Computed values

1. In2Ga3P5 (R3m): PET-OMat-S (machine-learned potential) volume per atom 23.1 Å³/atom
2. In3GaTe4 (I422): MACE-MPA-0 (machine-learned potential) volume per atom 32.5 Å³/atom